Simulation summary

| Compound | Space group | Method | Bulk modulus [GPa] |
|---|---|---|---|
| CdHg4Se2Te3 | I-4m2 | r2SCAN meta-GGA | 44 |